DFT results

formula; space group; case; functional; electron affinity [eV]
wolframite InTaO4; P2/c; (001) surface, 10.3 Å film; optB86b-vdW; 4.15